Computed values

| Crystal | Symmetry | Case | lab value | Functional | Remark | Result |
|---|---|---|---|---|---|---|
| Ge2NiZr | Pmn21, orthorhombic | (100)-oriented surface, thickness t = 7.9 Å | - | DFT-PBE | - | work function 4.07 eV |
| ordered GaTe0.5Se0.5 | P3m1, trigonal | - | - | PET-MAD-S 1.6+D3(BJ) (machine-learned potential) | - | volume per atom 27.2 Å^3/atom |
| AgIrTe4 | P21/c, monoclinic | - | - | PET-MAD-S 1.6 (machine-learned potential) | - | volume per atom 25.9 Å^3/atom |
| GaIn3O6 | R3 | Si substituting for In (site 2 of 3), 1 in 12 | - | DFT (LDA) | - | calculated largest energy gap near the Fermi level 1.224 eV; calculated energy gap between occupied and unoccupied states 0.000 eV |
| Hf4TiCrN6 | Cmmm | - | - | rSCAN | - | density of states within about 0.4 eV of the Fermi energy 0.302 states/eV per atom; spin polarisation near the Fermi level 7.37 %; highest spin moment of any atom 3.166 Bohr magnetons |
| TlIn2P3 | P3m1 | (11-20) surface, 4.2 Å film | - | HSEsol | - | calculated band gap 2.17 eV |
| hexagonal SeZn | - | (11-20)-oriented surface, thickness t = 8.0 Å | SeZn (cubic, F-43m): electron affinity = 4.09 eV | DFT-PBEsol | - | electron affinity (EA) 3.69 eV |
| Ag2ReTcO8 | I-4 | - | - | DFT-PBE | doubtful | lattice parameter c 11.60 Å; average distance from Re to its 4 nearest neighbors 1.749 Å |
| CN2Nb3 | R32, rhombohedral | neutral carbon antisite on the nitrogen site, 24-atom simulation cell | - | DFT (LDA) | - | mean outward relaxation of the nearest neighbours around the defect -0.001 Å; maximum host-atom displacement 0.011 Å |
| SnGeSSe | Pmc21 | sheet, 1 layer | - | HSE06@PBE | doubtful | ionization energy 5.21 eV |
| YScInN3 | Imm2 | (010) surface, 9.5 Å film | - | hybrid DFT (HSE06) | - | ionization energy 4.41 eV |
| Si-I | - | - | band gap = 1.12 eV (adamantine, 300 K) | vdW-DF-cx | - | calculated band gap 0.56 eV |
| AuCu2Sn | Amm2 | - | - | DFT-PBE | - | density of states within about 0.4 eV of the Fermi energy 0.307 states/eV per atom |
| CsLuS2 | P63/mmc, hexagonal | (11-20)-oriented surface, thickness t = 9.9 Å | - | DFT-PBEsol | - | surface formation energy 0.59 J/m² |
| Bi2AlGaO6 | R3 | - | - | DFT-PBE | - | D_calc 8.428 g/cm³; ⟨d_NN⟩ 2.005 Å; unit-cell edge length a 5.511 Å; lattice parameter c 13.72 Å; average distance from Ga to its 6 nearest neighbors 2.034 Å; average distance from Al to its 6 nearest neighbors 1.955 Å |
| ZrSnSe4 | C2/m | neutral Sn-on-Zr antisite, 36-atom cell, from the pure elements | - | PBE+D3(BJ) | - | energy of formation 2.84 eV |